Task: estimate the DFT (PBEsol) result for Mg on C's site in 4H-SiC [P63mc] (4H polytype, quasi-cubic (k) C site, charge +2, 2 unpaired electrons, Mg relaxed off the site) (remark: its small supercell probably lowers the symmetry; from a small supercell, whose images affect the defect strongly).
Answer: shortest Mg–Si distance among the neighbors of Mg and of its initial site 2.28 Å, stretching constant k(Mg–Si) for the nearest Si among atoms neighboring Mg or its starting site 11.6 eV/Å², d(Mg–Si) for the 2nd–4th closest Si neighboring Mg or its starting site 2.43 Å and Mg–Si stretching force constant for the 2nd to 4th nearest Si among the neighbors of Mg and of its initial site 7.3 eV/Å²